DFT (LDA) predicts that an α-In2Se3-type monolayer of Ga2Te3 (in a form with sixfold metals and the middle anion centred (AbCaB), on the polar form's lattice) (remark: not checked against measurements; rough, as the gap is nearly or fully closed; the gap closes away from the polar form, so it's sensitive to the k-mesh; the polar form is unstable) has an energy relative to the polar phase of 217.28 meV per 5-atom cell.
DFT (PBEsol) gives an α-In2Se3-type monolayer of Al2SeTe2 (Te-Al-Se-Al-Te from the bottom) (in a form that is polar, but stacked as AbBaC, on the polar form's lattice) (remark: not checked against measurements; the gap closes away from the polar form, so it's sensitive to the k-mesh) an energy relative to the polar phase of 18.17 meV per 5-atom cell.